First-principles data

amorphous InGaZnO4 (cooled at 3 K/ps), Ga atom (neighbours O at 1.90, 1.92, 1.97, 1.98 and 1.99 Å; nearest metal Zn at 2.80 Å; 3.74 Å from the defect) at interstitial H (charge 0; as H on metal; nearest metals Zn at 1.7 Å, Ga at 2.2 Å, Ga at 2.7 Å, In at 2.9 Å and Zn at 3.2 Å) by HSE06 on r2SCAN geometries (remark: a learned potential made the glass; this form is never the stable one in HSE06) => s-orbital spin population in the atom's PAW sphere -0.002 electrons, n_p↑ − n_p↓ within the atomic PAW sphere -0.001 electrons, d spin density integrated over the atom's PAW sphere 0.001 electrons
bare, unpassivated (110) GaAs, C atom (bonded to 2 O and C) of intact adsorbed acetic acid, coverage = 0.74/nm2 by HSE06 ΔSCF on r2SCAN+rVV10 geometries (remark: its lab check passed, but had no case like this; less sure, as electrons probably drifted into a level that the hole pulls down) => C 1s XPS binding energy referred to the vacuum level of the surface before adsorption and calibrated to a single measured peak 294.04 eV
monoclinic HfO₂, ruthenium in an interstitial position (Ruᵢ), charge +1, spin 1/2, about Ci symmetry, nucleus: Hf with 7 O at 2.03 to 2.28 Å, 3.3 Å from the atom with the most spin, mean of 2 alike by DD-PBE0 on HSE06 geometries => spin density integrated over the atom's Voronoi cell 0.000 electrons
aqueous cleavage of the Si-O bond of Si(C2H5)(OH)2-OSiH3 (a cluster model of a low-k film or a silane's monolayer) by HF, 3 additional explicit water molecules, 1 M etchant, associative mechanism by PBE0-D3(BJ)/SMD//B3LYP-D4 (remark: this method missed its lab check; in ωB97M-V/SMD it lies below a neighboring minimum, so is no barrier from that side) => relative Gibbs energy of TS1 (Si-F bond forming and H transfer, 25 °C, separated reactants taken as zero) 66.8 kJ/mol, TS2 free energy referenced to the free reactants (H-transfer step, T = 25 °C) 52.3 kJ/mol, ΔG(TS3, Si–O cleavage) vs. separated reactants at 25 °C 52.6 kJ/mol
hydrogenated a-SiCN containing 39 atom % H (Si₃₆N₂₂C₂₈H₅₄ supercell), one H2 molecule, lowest-energy interstitial site of one cell, centre 2.4 Å from the nearest pristine host atom, shortest nonbonded contact H···H 2.39 Å by PBE0-D3(BJ) on r2SCAN+rVV10 geometries (remark: not checked against measurements; the glass is a bond-switching model) => solution energy (relative to the free gas, negative if bound) -0.16 eV
F occupying the oxygen site in amorphous 1:1:4 In-Ga-Zn oxide, oxygen position formerly bound to gallium (1.86 Å), zinc (2.06 Å) and indium (2.09 Å) by r2SCAN (remark: a learned potential made the glass; not checked against measurements; one site in one model; may include the glass's own relaxation; in a larger cell the conduction band may take its electrons; includes a lasting rearrangement of the glass) => (+/-) defect level below the bottom of the conduction band -1.29 eV
[Fe(C₆H₅O)(H₂O)₅]2+ cation in aqueous media, octahedral, sextet, ligand bound by 1 phenolic O; ligand, in any protonation state: phenolate by B3LYP-D4/C-PCM with no outer waters (remark: a ligand is largely a radical, so the oxidation state is only formal) => oxygen–hydrogen bond length for the most positive hydrogen 0.972 Å, zero-point vibrational energy 567.2 kJ/mol, coordination number of iron 6
gaseous InH2(SMe) by PBE0-D3(BJ) => permanent electric dipole moment 1.51 D, HOMO level -6.85 eV, calculated ΔE_HOMO-LUMO 5.25 eV, zero-point energy (ZPE) 133.0 kJ/mol, standard absolute molar entropy, 298 K 333 J/(mol K), harmonic IR peak position of the most intense band 1851 cm-1
tetragonal P42/nmc ZrO₂ with Al substituting 6.25% of the cation sites and F substituting 3.12% of the anion sites, stress-free, Zr₃₀Al₂O₆₂F₂ SQS supercell, one configuration by r2SCAN+rVV10 => ECN of Al 4.5, mean interatomic distance from Al to its bonded neighbors 1.851 Å, ECN of Zr 6.5, mean interatomic distance from Zr to its bonded neighbors 2.143 Å, ECN of O 3.2, mean interatomic distance from O to its bonded neighbors 2.118 Å
methylated a-SiO₂ representing SiOCH, with surface densities of 2.8 nm⁻² for Si-CH₃ and 1.4 nm⁻² for OH, reaction RuCpEt(CO)2 → Ru(C5H5)Et(CO)* + CO (RuCpEt(CO)2 = dicarbonyl(cyclopentadienyl)(ethyl)ruthenium) at a full inhibitor layer of (dimethylamino)trimethylsilane (bound by SiMe3(NMe2) + H* → SiC3H9* + C2H7N; 0.7 per nm²), 1.45 nm² slab cell, gas phase at 10 Pa by transition-state theory on ωB97M-V//r2SCAN+rVV10 (remark: not checked against measurements; an unconfirmed saddle; one patch of a glass that a learned potential made; the separated products may be too high; the slab may have a lower form; with estimated vibrations) => log10(net TOF / s⁻¹) at 150 °C, without competing reactions -18.1, log10(net TOF / s⁻¹) at 250 °C, without competing reactions -14.9, log10(net TOF / s⁻¹) at 350 °C, without competing reactions -12.8
RuAl in Pm3̄m, no. 221, uniaxial deformation normal to the (111) planes, Poisson effect suppressed by r2SCAN => small-strain longitudinal modulus 400 GPa
a-InGaZnO (In:Ga:Zn = 4:1:1), Ga atom (neighbours O at 1.87, 1.90, 1.92 and 2.01 Å; H at 1.78 Å; nearest metal Ga at 3.13 Å; 1.78 Å from the defect) at an O vacancy holding one H (charge -1; as H on metal; the missing O was bonded to 1 In and 2 Ga; nearest metals Zn at 1.7 Å, In at 1.8 Å, In at 2.3 Å, In at 2.4 Å and Ga at 3.5 Å) by LAK on r2SCAN geometries (remark: such values missed their lab check; a learned potential made the glass; metals trap two of the electrons, and in HSE06 such forms are almost never as stable as charge +1) => ⁷¹Ga C_Q 9.2 MHz, asymmetry parameter of the nuclear quadrupole interaction 0.52